Formula	Symmetry	Theory	Absorptive part ε2 of the interband dielectric function averaged from 800 to 2500 nm
La2 O1 Sn1 Sr1	P4/mmm	r2SCAN+rVV10	18
Cu4Al	I4/m	r2SCAN meta-GGA	19
Al2 Mg1 Sn1 Sr1	Imm2	r2SCAN meta-GGA	20
Zr2CuIn3	Cm	r2SCAN meta-GGA	31
Mg1 Rh4 Sc3	R-3m	r2SCAN meta-GGA	40
Co1 Hf3 Pd2 Zn3	P-62m	r2SCAN meta-GGA	35
Ga1 Ru2 Sc2	Immm	r2SCAN meta-GGA	35
Hf1 In3 Zr2	Cmmm	r2SCAN meta-GGA	18
As1 Ba1 Bi1 Zn1	I4/mmm	r2SCAN+rVV10	8.5
Co1 Ir1 Sn4	P4/mmm	r2SCAN meta-GGA	27
Al3 Ca2 Ir1	P63/mmc	r2SCAN meta-GGA	24
Cu1 In2 Sc1	Cmcm	r2SCAN meta-GGA	31
RhSb	Pnma	r2SCAN meta-GGA	21
Cu2 Ge1 Pd1 S4	I-42m	r2SCAN meta-GGA	15
Cu3 Hf2 Pt1	P4mm	r2SCAN meta-GGA	21
C4 N1 Zr5	R-3m	r2SCAN meta-GGA	12
Ga3 Ir1 Y3	C2/m	r2SCAN meta-GGA	32
Bi2 Hf1	I4/mcm	r2SCAN+rVV10	38
Bi5 In1 Nb3	P6/mmm	r2SCAN+rVV10	30
Al6 Cu1 Ni5	Cmmm	r2SCAN meta-GGA	11
Pd1 Si3 Sr2	Fmmm	r2SCAN meta-GGA	18
Ti2SnC MAX phase	P63/mmc	r2SCAN meta-GGA	26
C4 Mo1 Ti4	I4/m	r2SCAN meta-GGA	29
In1 Ir4 Sn6	I-42m	r2SCAN meta-GGA	20